Task: estimate the r²SCAN result for LaYCo4B4 (space group P4/mmm).
Answer: nearest neighbours (Co–B) 1.97 Å, nearest neighbours (Y–B) 2.91 Å and nearest neighbours (La–B) 3.06 Å

Task: estimate the r²SCAN+rVV10 result for Tl$_{2}$CaBr$_{8}$ (thallium calcium bromide) (space group C2/m).
Answer: nearest neighbours (Tl–Br) 2.53 Å and nearest neighbours (Ca–Br) 2.90 Å

Task: estimate the r²SCAN result for Sr$_{2}$Ni$_{3}$Sn$_{5}$ intermetallic (space group Ibam).
Answer: nearest neighbours (Ni–Sn) 2.55 Å and nearest neighbours (Sr–Sn) 3.19 Å

Q: What does r²SCAN+rVV10 give for C$_{15}$H$_{12}$Br$_{2}$N$_{2}$O$_{3}$ (space group Cc)?
A: The nearest neighbours (H–N) is 1.02 Å, the nearest neighbours (H–O) is 1.02 Å, the nearest neighbours (C–H) is 1.08 Å, the nearest neighbours (C–O) is 1.23 Å, the nearest neighbours (C–N) is 1.29 Å and the nearest neighbours (C–C) is 1.38 Å.

Q: What does r²SCAN give for TiFe$_{6}$Si$_{6}$ (titanium iron silicide) (space group P6/mmm)?
A: The nearest neighbours (Fe–Si) is 2.40 Å, the nearest neighbours (Si–Si) is 2.46 Å and the nearest neighbours (Ti–Si) is 2.66 Å.

Q: What does r²SCAN give for Sr3NiAu (space group C2/m)?
A: The nearest neighbours (Ni–Ni) is 2.24 Å, the nearest neighbours (Sr–Ni) is 2.88 Å, the nearest neighbours (Au–Au) is 3.08 Å and the nearest neighbours (Sr–Au) is 3.21 Å.

Q: What does r²SCAN+rVV10 give for CuGaI$_{2}$Br$_{2}$ (space group C2)?
A: The nearest neighbours (Ga–Br) is 2.37 Å, the nearest neighbours (Cu–Br) is 2.46 Å and the nearest neighbours (Ga–I) is 2.55 Å.

Task: estimate the r²SCAN+rVV10 result for Y4Te3 (space group I-43d).
Answer: nearest neighbours (Y–Te) 3.04 Å

Q: What does r²SCAN give for CeMnGe (space group P4/nmm)?
A: The nearest neighbours (Mn–Ge) is 2.62 Å and the nearest neighbours (Ce–Ge) is 3.13 Å.

Task: estimate the r²SCAN+rVV10 result for Fr$_{2}$VSeS$_{2}$ (space group C2/m).
Answer: nearest neighbours (V–S) 2.14 Å, nearest neighbours (V–Se) 2.28 Å and nearest neighbours (Fr–S) 3.56 Å

Q: What does r²SCAN+rVV10 give for Sr$_{6}$P$_{3}$O (space group Cmc2$_{1}$)?
A: The nearest neighbours (Sr–O) is 2.35 Å and the nearest neighbours (Sr–P) is 3.01 Å.

Q: What does r²SCAN give for La$_{4}$O$_{4}$Te$_{3}$ (space group Amm2)?
A: The nearest neighbours (La–O) is 2.35 Å and the nearest neighbours (Te–Te) is 2.86 Å.

Q: What does r²SCAN give for Pd$_{7}$Al intermetallic (space group Fm-3m)?
A: The nearest neighbours (Pd–Al) is 2.75 Å and the nearest neighbours (Pd–Pd) is 2.75 Å.

Q: What does r²SCAN give for VRh$_{8}$Ga$_{2}$ intermetallic (space group C2/m)?
A: The nearest neighbours (Rh–Ga) is 2.57 Å, the nearest neighbours (Rh–Rh) is 2.59 Å and the nearest neighbours (V–Rh) is 2.59 Å.

Q: What does r²SCAN give for Rb$_{3}$Sr$_{2}$PaO$_{6}$ (rubidium strontium protactinium oxide) (space group C2/m)?
A: The nearest neighbours (Pa–O) is 2.21 Å, the nearest neighbours (Sr–O) is 2.55 Å and the nearest neighbours (Rb–O) is 2.87 Å.

Q: What does r²SCAN give for Cu$_{3}$Al$_{2}$ intermetallic (space group R-3m)?
A: The nearest neighbours (Cu–Cu) is 2.51 Å and the nearest neighbours (Cu–Al) is 2.52 Å.

Q: What does r²SCAN+rVV10 give for Ba$_{3}$In$_{2}$As$_{4}$ (barium indium arsenide) (space group Pnnm)?
A: The nearest neighbours (In–As) is 2.67 Å and the nearest neighbours (Ba–As) is 3.24 Å.

Task: estimate the r²SCAN result for Nb$_{2}$AuAl$_{3}$ intermetallic (space group P6$_{3}$/mmc).
Answer: nearest neighbours (Al–Al) 2.52 Å, nearest neighbours (Au–Al) 2.56 Å and nearest neighbours (Nb–Nb) 2.88 Å

Task: estimate the r²SCAN result for Sr$_{2}$YScS$_{4}$ (strontium yttrium scandium sulfide) (space group P2/m).
Answer: nearest neighbours (Sc–S) 2.70 Å, nearest neighbours (Y–S) 2.76 Å and nearest neighbours (Sr–S) 2.92 Å

Q: What does r²SCAN+U+rVV10 give for TlCaMnBr6 (space group P-3)?
A: The nearest neighbours (Mn–Br) is 2.57 Å, the nearest neighbours (Ca–Br) is 2.81 Å and the nearest neighbours (Tl–Br) is 2.82 Å.

Q: What does r²SCAN+rVV10 give for Rb$_{5}$AuCl$_{4}$ (rubidium gold chloride) (space group I4/mmm)?
A: The nearest neighbours (Rb–Cl) is 3.25 Å and the nearest neighbours (Rb–Au) is 3.30 Å.

Task: estimate the r²SCAN result for La$_{2}$Sn$_{5}$Ge (lanthanum tin germanide) (space group I4mm).
Answer: nearest neighbours (Sn–Ge) 3.03 Å, nearest neighbours (Sn–Sn) 3.21 Å and nearest neighbours (La–Sn) 3.33 Å

Task: estimate the r²SCAN result for Ho$_{2}$Rh$_{3}$Ge$_{5}$ (holmium rhodium germanide) (space group Ibam).
Answer: nearest neighbours (Rh–Ge) 2.36 Å and nearest neighbours (Ho–Ge) 2.96 Å

Task: estimate the r²SCAN+rVV10 result for C17H10N2O4 (space group P-1).
Answer: nearest neighbours (C–H) 1.08 Å, nearest neighbours (C–O) 1.21 Å, nearest neighbours (C–C) 1.38 Å and nearest neighbours (C–N) 1.39 Å

Task: estimate the r²SCAN result for Mg$_{4}$PtZn$_{2}$ intermetallic (space group R-3m).
Answer: nearest neighbours (Mg–Zn) 2.66 Å and nearest neighbours (Mg–Pt) 2.74 Å

Task: estimate the r²SCAN result for Sr6MgAu2 (space group Immm).
Answer: nearest neighbours (Sr–Au) 3.16 Å, nearest neighbours (Mg–Au) 3.29 Å and nearest neighbours (Sr–Mg) 3.61 Å

Task: estimate the r²SCAN+rVV10 result for CuMgBr$_{4}$ (copper magnesium bromide) (space group C2/m).
Answer: nearest neighbours (Cu–Br) 2.44 Å and nearest neighbours (Mg–Br) 2.58 Å

Q: What does r²SCAN give for Sr$_{4}$Pd$_{3}$Sn intermetallic (space group Pmm2)?
A: The nearest neighbours (Pd–Sn) is 2.70 Å, the nearest neighbours (Pd–Pd) is 2.82 Å and the nearest neighbours (Sr–Pd) is 3.13 Å.

Task: estimate the r²SCAN result for Ti2CuAl (space group P4/mmm).
Answer: nearest neighbours (Ti–Cu) 2.70 Å and nearest neighbours (Al–Al) 2.80 Å

Task: estimate the r²SCAN result for CrMnRh$_{4}$Al$_{2}$ intermetallic (space group P4/mmm).
Answer: nearest neighbours (Cr–Rh) 2.59 Å, nearest neighbours (Rh–Al) 2.59 Å and nearest neighbours (Mn–Rh) 2.61 Å

Q: What does r²SCAN+rVV10 give for PtTe$_{4}$Cl (space group C2/m)?
A: The nearest neighbours (Pt–Te) is 2.66 Å and the nearest neighbours (Te–Cl) is 2.92 Å.

Task: estimate the r²SCAN result for V$_{3}$Co$_{20}$B$_{6}$ (vanadium cobalt boride) (space group Fm-3m).
Answer: nearest neighbours (Co–B) 2.06 Å and nearest neighbours (V–Co) 2.34 Å